[B3LYP-D4/C-PCM with 12 explicit outer waters] [Cu(C5HF6O2)(H2O)4]+ in aqueous media, octahedral, doublet, ligand bound by 2 carbonyl O; ligand, in any protonation state: hexafluoroacetylacetonate: mean bond length from Cu to the ligand's carbonyl O = 1.986 Å, mean bond length from Cu to water = 2.202 Å, number of hydrogen bonds donated to the outer waters = 8, number of hydrogen bonds accepted from the outer waters = 2